Calculated properties

When the gas-phase abstraction Ti(CH3)Cl3 + H → Ti(CH2)Cl3 + H2 is calculated with transition-state theory with Eckart tunneling on ωB97M-V//ωB97X-D3(BJ) (remark: not checked against measurements), the log₁₀ of the rate coefficient in cm³ molecule⁻¹ s⁻¹ at 100 °C in the high-pressure limit is -14.6, the log₁₀ of the rate coefficient in cm³ molecule⁻¹ s⁻¹ at 200 °C in the high-pressure limit is -13.8, the log₁₀ of the rate coefficient in cm³ molecule⁻¹ s⁻¹ at 300 °C in the high-pressure limit is -13.3 and the log₁₀ of the rate coefficient in cm³ molecule⁻¹ s⁻¹ at 400 °C in the high-pressure limit is -12.8. When the (W_Hf–Sr_Hf) defect complex in monoclinic HfO2 in P21/c (charge -1, spin 1/2, about C1 symmetry, nucleus: Hf with 7 O at 2.06 to 2.26 Å, 3.45 Å from the atom with the most spin) is calculated with DD-PBE0 on HSE06 geometries, the spin-up minus spin-down electron count in the atom's Voronoi cell is 0.003 electrons. When an O atom (bonded to 1 Ga and 3 Zn; 3.15 Å from the defect) at interstitial H (charge +1; as a hydroxyl; nearest metals In at 2.7 Å, In at 2.8 Å, Zn at 2.8 Å, Zn at 2.8 Å and Ga at 3.1 Å) in amorphous In-Ga-Zn oxide (In:Ga:Zn = 2:1:3) is calculated with LAK on r2SCAN geometries (remark: such values missed their lab check; a learned potential made the glass; includes a lasting rearrangement of the glass), the nuclear quadrupole coupling constant C_Q of ¹⁷O is 3.12 MHz. When a layer of atomic O on the Si/Ti-terminated C54-TiSi2(131) surface (axes a < b < c, 9.5 O atoms/nm²) is calculated with RPBE on rescaled rev-vdW-DF2 geometries (remark: the same calculation in rev-vdW-DF2 missed its lab check on pure metals), the mean adsorption energy per O atom, O taken from gaseous H2O minus H2, negative if exothermic is -1.18 eV.